First-principles data

Q: What does PBEsol + Boltzmann transport with a constant mean free path give for Al2Ti (Cmmm) (r2SCAN structure, axes a < c < b) (remark: not checked against measurements)?
A: The orbital magnetoresistance with the field perpendicular to the current (three-axis average, field × mean free path = 100 T nm) is 2.6 %, the orbital magnetoresistance with the field perpendicular to the current (three-axis average, field × mean free path = 1000 T nm) is 54 %, the longitudinal orbital MR ratio [ρ(B) − ρ(0)]/ρ(0) at Bℓ = 100 T nm, three-axis mean is 1.1 % and the longitudinal orbital MR ratio [ρ(B) − ρ(0)]/ρ(0) at Bℓ = 1000 T nm, three-axis mean is 17 %.

Q: What does LAK + Boltzmann transport with a constant mean free path give for YMgGa (P-62m) (r2SCAN structure) (remark: not checked against measurements)?
A: The orbital magnetoresistance with the field perpendicular to the current (three-axis average, field × mean free path = 100 T nm) is 2.4 %, the orbital magnetoresistance with the field perpendicular to the current (three-axis average, field × mean free path = 1000 T nm) is 110 %, the longitudinal orbital MR ratio [ρ(B) − ρ(0)]/ρ(0) at Bℓ = 100 T nm, three-axis mean is 0.70 % and the longitudinal orbital MR ratio [ρ(B) − ρ(0)]/ρ(0) at Bℓ = 1000 T nm, three-axis mean is 13 %.

Q: What does r²SCAN + SOC + Boltzmann transport with a constant mean free path give for InCu4Y (F-43m) (r2SCAN structure) (remark: not checked against measurements; its Fermi surface is small, so slight doping could change this greatly)?
A: The orbital magnetoresistance with the field perpendicular to the current (three-axis average, field × mean free path = 100 T nm) is 5.1 %, the orbital magnetoresistance with the field perpendicular to the current (three-axis average, field × mean free path = 1000 T nm) is 280 %, the longitudinal orbital MR ratio [ρ(B) − ρ(0)]/ρ(0) at Bℓ = 100 T nm, three-axis mean is 0.26 % and the longitudinal orbital MR ratio [ρ(B) − ρ(0)]/ρ(0) at Bℓ = 1000 T nm, three-axis mean is 2.8 %.

Q: What does r²SCAN + SOC + Boltzmann transport with a constant mean free path give for D022 Ga3Hf (I4/mmm) (r2SCAN structure) (remark: not checked against measurements)?
A: The orbital magnetoresistance with the field perpendicular to the current (three-axis average, field × mean free path = 100 T nm) is 0.58 %, the orbital magnetoresistance with the field perpendicular to the current (three-axis average, field × mean free path = 1000 T nm) is 25 %, the longitudinal orbital MR ratio [ρ(B) − ρ(0)]/ρ(0) at Bℓ = 100 T nm, three-axis mean is 0.25 % and the longitudinal orbital MR ratio [ρ(B) − ρ(0)]/ρ(0) at Bℓ = 1000 T nm, three-axis mean is 9.6 %.

Task: estimate the r²SCAN + SOC + Boltzmann transport with a constant mean free path result for ScAu4 (I4/m) (r2SCAN structure) (remark: not checked against measurements).
Answer: orbital magnetoresistance with the field perpendicular to the current (three-axis average, field × mean free path = 100 T nm) 0.92 %, orbital magnetoresistance with the field perpendicular to the current (three-axis average, field × mean free path = 1000 T nm) 28 %, longitudinal orbital MR ratio [ρ(B) − ρ(0)]/ρ(0) at Bℓ = 100 T nm, three-axis mean 0.54 % and longitudinal orbital MR ratio [ρ(B) − ρ(0)]/ρ(0) at Bℓ = 1000 T nm, three-axis mean 16 %

Task: estimate the r²SCAN + Boltzmann transport with a constant mean free path result for OsYB4 (Pbam) (r2SCAN structure, axes c < a < b) (remark: not checked against measurements).
Answer: orbital magnetoresistance with the field perpendicular to the current (three-axis average, field × mean free path = 100 T nm) 1.9 %, orbital magnetoresistance with the field perpendicular to the current (three-axis average, field × mean free path = 1000 T nm) 49 %, longitudinal orbital MR ratio [ρ(B) − ρ(0)]/ρ(0) at Bℓ = 100 T nm, three-axis mean 0.63 % and longitudinal orbital MR ratio [ρ(B) − ρ(0)]/ρ(0) at Bℓ = 1000 T nm, three-axis mean 12 %

Task: estimate the HSE06 + Boltzmann transport with a constant mean free path result for RuTiP (P-62m) (r2SCAN structure) (remark: not checked against measurements).
Answer: orbital magnetoresistance with the field perpendicular to the current (three-axis average, field × mean free path = 100 T nm) 0.59 %, orbital magnetoresistance with the field perpendicular to the current (three-axis average, field × mean free path = 1000 T nm) 18 %, longitudinal orbital MR ratio [ρ(B) − ρ(0)]/ρ(0) at Bℓ = 100 T nm, three-axis mean 0.22 % and longitudinal orbital MR ratio [ρ(B) − ρ(0)]/ρ(0) at Bℓ = 1000 T nm, three-axis mean 6.3 %

Task: estimate the PBEsol + Boltzmann transport with a constant mean free path result for CuZrGeAs (P4/nmm) (r2SCAN structure) (remark: not checked against measurements).
Answer: orbital magnetoresistance with the field perpendicular to the current (three-axis average, field × mean free path = 100 T nm) 4.0 %, orbital magnetoresistance with the field perpendicular to the current (three-axis average, field × mean free path = 1000 T nm) 130 %, longitudinal orbital MR ratio [ρ(B) − ρ(0)]/ρ(0) at Bℓ = 100 T nm, three-axis mean 2.4 % and longitudinal orbital MR ratio [ρ(B) − ρ(0)]/ρ(0) at Bℓ = 1000 T nm, three-axis mean 70 %

Q: What does LAK + Boltzmann transport with a constant mean free path give for LiLuSn (P63mc) (r2SCAN structure) (remark: not checked against measurements)?
A: The orbital magnetoresistance with the field perpendicular to the current (three-axis average, field × mean free path = 100 T nm) is 12 %, the orbital magnetoresistance with the field perpendicular to the current (three-axis average, field × mean free path = 1000 T nm) is 270 %, the longitudinal orbital MR ratio [ρ(B) − ρ(0)]/ρ(0) at Bℓ = 100 T nm, three-axis mean is 5.4 % and the longitudinal orbital MR ratio [ρ(B) − ρ(0)]/ρ(0) at Bℓ = 1000 T nm, three-axis mean is 54 %.

Q: What does r²SCAN + Boltzmann transport with a constant mean free path give for B2 AlOs (r2SCAN structure) (remark: not checked against measurements)?
A: The orbital magnetoresistance with the field perpendicular to the current (three-axis average, field × mean free path = 100 T nm) is 0.49 %, the orbital magnetoresistance with the field perpendicular to the current (three-axis average, field × mean free path = 1000 T nm) is 14 %, the longitudinal orbital MR ratio [ρ(B) − ρ(0)]/ρ(0) at Bℓ = 100 T nm, three-axis mean is 0.11 % and the longitudinal orbital MR ratio [ρ(B) − ρ(0)]/ρ(0) at Bℓ = 1000 T nm, three-axis mean is 2.6 %.

Task: estimate the r²SCAN + Boltzmann transport with a constant mean free path result for Ni2HfSb (P63/mmc) (r2SCAN structure) (remark: not checked against measurements).
Answer: orbital magnetoresistance with the field perpendicular to the current (three-axis average, field × mean free path = 100 T nm) 1.5 %, orbital magnetoresistance with the field perpendicular to the current (three-axis average, field × mean free path = 1000 T nm) 35 %, longitudinal orbital MR ratio [ρ(B) − ρ(0)]/ρ(0) at Bℓ = 100 T nm, three-axis mean 0.44 % and longitudinal orbital MR ratio [ρ(B) − ρ(0)]/ρ(0) at Bℓ = 1000 T nm, three-axis mean 11 %

Task: estimate the r²SCAN + Boltzmann transport with a constant mean free path result for RhNiAs (P4/nmm) (r2SCAN structure) (remark: not checked against measurements).
Answer: orbital magnetoresistance with the field perpendicular to the current (three-axis average, field × mean free path = 100 T nm) 1.2 %, orbital magnetoresistance with the field perpendicular to the current (three-axis average, field × mean free path = 1000 T nm) 42 %, longitudinal orbital MR ratio [ρ(B) − ρ(0)]/ρ(0) at Bℓ = 100 T nm, three-axis mean 1.2 % and longitudinal orbital MR ratio [ρ(B) − ρ(0)]/ρ(0) at Bℓ = 1000 T nm, three-axis mean 28 %

Q: What does r²SCAN + Boltzmann transport with a constant mean free path give for B19 RhMo (r2SCAN structure, axes b < a < c) (remark: not checked against measurements; the lattice has imaginary phonons at 295 K in one or more functionals)?
A: The orbital magnetoresistance with the field perpendicular to the current (three-axis average, field × mean free path = 100 T nm) is 0.88 %, the orbital magnetoresistance with the field perpendicular to the current (three-axis average, field × mean free path = 1000 T nm) is 21 %, the longitudinal orbital MR ratio [ρ(B) − ρ(0)]/ρ(0) at Bℓ = 100 T nm, three-axis mean is 0.28 % and the longitudinal orbital MR ratio [ρ(B) − ρ(0)]/ρ(0) at Bℓ = 1000 T nm, three-axis mean is 5.3 %.

Task: estimate the PBEsol + Boltzmann transport with a constant mean free path result for Sn4Zr5 (P63/mcm) (r2SCAN structure) (remark: not checked against measurements).
Answer: orbital magnetoresistance with the field perpendicular to the current (three-axis average, field × mean free path = 100 T nm) 5.4 %, orbital magnetoresistance with the field perpendicular to the current (three-axis average, field × mean free path = 1000 T nm) 93 %, longitudinal orbital MR ratio [ρ(B) − ρ(0)]/ρ(0) at Bℓ = 100 T nm, three-axis mean 2.3 % and longitudinal orbital MR ratio [ρ(B) − ρ(0)]/ρ(0) at Bℓ = 1000 T nm, three-axis mean 28 %

Q: What does LAK + Boltzmann transport with a constant mean free path give for Y2Rh3Ge (R-3m) (r2SCAN structure) (remark: not checked against measurements)?
A: The orbital magnetoresistance with the field perpendicular to the current (three-axis average, field × mean free path = 100 T nm) is 0.70 %, the orbital magnetoresistance with the field perpendicular to the current (three-axis average, field × mean free path = 1000 T nm) is 26 %, the longitudinal orbital MR ratio [ρ(B) − ρ(0)]/ρ(0) at Bℓ = 100 T nm, three-axis mean is 0.44 % and the longitudinal orbital MR ratio [ρ(B) − ρ(0)]/ρ(0) at Bℓ = 1000 T nm, three-axis mean is 19 %.

Q: What does r²SCAN + Boltzmann transport with a constant mean free path give for Li2LaTa2O7 (I4/mmm) (r2SCAN structure) (remark: not checked against measurements)?
A: The orbital magnetoresistance with the field perpendicular to the current (three-axis average, field × mean free path = 100 T nm) is 0.48 %, the orbital magnetoresistance with the field perpendicular to the current (three-axis average, field × mean free path = 1000 T nm) is 24 %, the longitudinal orbital MR ratio [ρ(B) − ρ(0)]/ρ(0) at Bℓ = 100 T nm, three-axis mean is 0.56 % and the longitudinal orbital MR ratio [ρ(B) − ρ(0)]/ρ(0) at Bℓ = 1000 T nm, three-axis mean is 14 %.